Calculated properties

Crystal & Symmetry & Theory & Remark & Result \\
\hline
Sn$_4$Ni$_3$ & C2/m, monoclinic & r²SCAN & metallic, and in good metals electrons carry most of the heat & carrier thermal conductivity at 300 K according to the Wiedemann–Franz law 56 W/m·K; K/G 2.03; longitudinal sound velocity 4.63 km s⁻¹; transverse sound velocity 2.52 km s⁻¹; average sound speed v$_{avg}$ 2.81 km s⁻¹; T$_{Debye}$ 321 K; lower limit of lattice thermal conductivity 0.79 W/m·K \\
NiSrGe$_2$ & Cmcm, orthorhombic & r²SCAN & metallic, and in good metals electrons carry most of the heat & carrier thermal conductivity at 300 K according to the Wiedemann–Franz law 27 W/m·K; K/G 1.78; longitudinal sound velocity 4.70 km s⁻¹; transverse sound velocity 2.67 km s⁻¹; average sound speed v$_{avg}$ 2.96 km s⁻¹; T$_{Debye}$ 327 K; lower limit of lattice thermal conductivity 0.76 W/m·K \\
1T-ZrTe$_2$ & - & r2SCAN+rVV10 & metallic, and in good metals electrons carry most of the heat & electronic thermal conductivity at 300 K from the Wiedemann–Franz law (PBEsol+SOC) 13 W/m·K; K/G 1.33; longitudinal sound velocity 2.97 km s⁻¹; transverse sound velocity 1.82 km s⁻¹; average sound speed v$_{avg}$ 2.01 km s⁻¹; T$_{Debye}$ 190 K; lower limit of lattice thermal conductivity 0.37 W/m·K \\
Ni$_3$Ge$_4$ & C2/m, monoclinic & r²SCAN & metallic, and in good metals electrons carry most of the heat & carrier thermal conductivity at 300 K according to the Wiedemann–Franz law 32 W/m·K; K/G 2.56; longitudinal sound velocity 5.19 km s⁻¹; transverse sound velocity 2.63 km s⁻¹; average sound speed v$_{avg}$ 2.95 km s⁻¹; T$_{Debye}$ 364 K; lower limit of lattice thermal conductivity 1.0 W/m·K \\
alpha-Pd$_3$Nb & - & r²SCAN & metallic, and in good metals electrons carry most of the heat & carrier thermal conductivity at 300 K according to the Wiedemann–Franz law 56 W/m·K; K/G 2.51; longitudinal sound velocity 5.45 km s⁻¹; transverse sound velocity 2.78 km s⁻¹; average sound speed v$_{avg}$ 3.11 km s⁻¹; T$_{Debye}$ 374 K; lower limit of lattice thermal conductivity 0.99 W/m·K \\
NbV6Mo & Amm2 & r²SCAN & metallic, and in good metals electrons carry most of the heat & carrier thermal conductivity at 300 K according to the Wiedemann–Franz law 17 W/m·K; K/G 3.19; longitudinal sound velocity 5.57 km s⁻¹; transverse sound velocity 2.62 km s⁻¹; average sound speed v$_{avg}$ 2.95 km s⁻¹; T$_{Debye}$ 361 K; lower limit of lattice thermal conductivity 1.0 W/m·K \\
Ir$_3$Ti$_5$ & P4/mmm, tetragonal & r²SCAN & metallic, and in good metals electrons carry most of the heat & carrier thermal conductivity at 300 K according to the Wiedemann–Franz law 15 W/m·K; K/G 2.65; longitudinal sound velocity 5.19 km s⁻¹; transverse sound velocity 2.60 km s⁻¹; average sound speed v$_{avg}$ 2.92 km s⁻¹; T$_{Debye}$ 351 K; lower limit of lattice thermal conductivity 0.94 W/m·K \\
Sn$_2$Mo$_3$V$_3$ & R32, rhombohedral & r²SCAN & metallic, and in good metals electrons carry most of the heat & carrier thermal conductivity at 300 K according to the Wiedemann–Franz law 12 W/m·K; K/G 2.14; longitudinal sound velocity 6.09 km s⁻¹; transverse sound velocity 3.27 km s⁻¹; average sound speed v$_{avg}$ 3.65 km s⁻¹; T$_{Debye}$ 434 K; lower limit of lattice thermal conductivity 1.1 W/m·K \\
Ga$_2$Cu$_2$ScCa & P$\bar{3}$m1, trigonal & r²SCAN & metallic, and in good metals electrons carry most of the heat & carrier thermal conductivity at 300 K according to the Wiedemann–Franz law 42 W/m·K; K/G 1.51; longitudinal sound velocity 5.06 km s⁻¹; transverse sound velocity 3.00 km s⁻¹; average sound speed v$_{avg}$ 3.32 km s⁻¹; T$_{Debye}$ 374 K; lower limit of lattice thermal conductivity 0.88 W/m·K \\
Cu$_2$LaP$_2$ & I4/mmm, tetragonal & r²SCAN & metallic, and in good metals electrons carry most of the heat & carrier thermal conductivity at 300 K according to the Wiedemann–Franz law 24 W/m·K; K/G 2.36; longitudinal sound velocity 5.03 km s⁻¹; transverse sound velocity 2.62 km s⁻¹; average sound speed v$_{avg}$ 2.93 km s⁻¹; T$_{Debye}$ 339 K; lower limit of lattice thermal conductivity 0.86 W/m·K \\
ScS & P6$_3$/mmc, hexagonal & r²SCAN & metallic, and in good metals electrons carry most of the heat & carrier thermal conductivity at 300 K according to the Wiedemann–Franz law 16 W/m·K; K/G 1.66; longitudinal sound velocity 7.34 km s⁻¹; transverse sound velocity 4.24 km s⁻¹; average sound speed v$_{avg}$ 4.71 km s⁻¹; T$_{Debye}$ 538 K; lower limit of lattice thermal conductivity 1.3 W/m·K \\
LaIr2Al2 & I4/mmm & r²SCAN & metallic, and in good metals electrons carry most of the heat & carrier thermal conductivity at 300 K according to the Wiedemann–Franz law 35 W/m·K; K/G 1.99; longitudinal sound velocity 4.46 km s⁻¹; transverse sound velocity 2.45 km s⁻¹; average sound speed v$_{avg}$ 2.73 km s⁻¹; T$_{Debye}$ 304 K; lower limit of lattice thermal conductivity 0.73 W/m·K \\